| compound | system | method | remark | ²⁷Al isotropic hyperfine coupling constant [MHz] | ²⁷Al anisotropic hyperfine constant b (A∥ = a + 2b) [MHz] |
|---|---|---|---|---|---|
| corundum (Al2O3) | C on the O site, charge +3, spin 1/2, about C1 symmetry, nucleus: Al with 5 O at 1.76 to 2.07 Å and 1 C at 2.16 Å, 2.16 Å from the atom with the most spin | r2SCAN on HSE06 geometries | the isotropic part lacks core polarization | 31.2 | 4.99 |
| w-AlN | Al on the N site, charge +3, spin 1/2, about C1 symmetry, nucleus: Al with 4 N at 1.84 to 1.90 Å, 4.57 Å from the atom with the most spin | r2SCAN on HSE06 geometries | this charge is never the stable one; the isotropic part lacks core polarization | 18.2 | 1.48 |